Computed values

PBE0-D3(BJ)//ωB97X-D3(BJ) run on the gas-phase ion-pair formation e⁻ + S(O)H → SO⁺ + H⁻ + e⁻ (remark: not checked against measurements) finished: thermochemical threshold at 0 K = 12.38 eV
PBE0-D3(BJ)//ωB97X-D3(BJ) run on the gas-phase dissociative ionization e⁻ + TaCl → Ta⁺ + Cl + 2 e⁻ (remark: not checked against measurements; includes a large, rough spin-orbit shift; a ground state's spin is unsure; an atom's spin-orbit lowering may be too small) finished: thermochemical threshold at 0 K = 11.72 eV
B2GP-PLYP-D3(BJ)//ωB97X-D3(BJ) run on gas-phase dissociative electron attachment e⁻ + SnH(OMe)2 → SnH(OMe) + OCH3⁻ (remark: not checked against measurements) finished: thermochemical threshold at 0 K = 0.25 eV
r²SCAN-D4//ωB97X-D3(BJ) run on gas-phase DEA channel Se(NH2)2 + e⁻ → Se(NH2) + NH2⁻ (remark: not checked against measurements) finished: thermochemical threshold at 0 K = 1.61 eV
r²SCAN-D4//ωB97X-D3(BJ) run on ion-pair production in the gas phase (e + InH2(OH) → InH2⁺ + OH⁻ + e) (remark: not checked against measurements) finished: thermochemical threshold at 0 K = 8.99 eV
ωB97M-V//ωB97X-D3(BJ) run on O⁻ production by DEA to gas-phase WOBr with WBr as the neutral fragment (remark: not checked against measurements) finished: thermochemical threshold at 0 K = 5.96 eV
B2GP-PLYP-D3(BJ)//ωB97X-D3(BJ) run on gas-phase negative-ion formation process PtF + e⁻ → F + Pt⁻ (remark: not checked against measurements) finished: thermochemical threshold at 0 K = 1.45 eV
B2GP-PLYP-D3(BJ)//ωB97X-D3(BJ) run on electron ionization of gaseous Mo(CO)4(N2) with neutral loss of Mo(CO)3(N2) to leave CO⁺ and 2 free electrons (remark: not checked against measurements) finished: thermochemical threshold at 0 K = 15.68 eV